First-principles data

r2SCAN+rVV10 run on W(110) (clean surface), bis(ethylbenzene)molybdenum adsorbed on a full inhibitor layer of acetylacetone (enol) (bound by Hacac → C5H7O2* + ½ H2; 2.7 per nm²), less one molecule per cell,, A = 1.48 nm² per cell finished: shortest distance from the molecule's H to the surface's W = 1.94 Å, shortest distance from the molecule's C to the surface's W = 2.31 Å, height of the precursor's Mo above the undisturbed layer's top heavy atom = 0.9 Å, net Bader charge of the adsorbed molecule = -0.49 e